Calculated properties

We ran PBE on Li4Rh7As6 in Im-3m and found that its net magnetic moment is 0.00 μB per atom.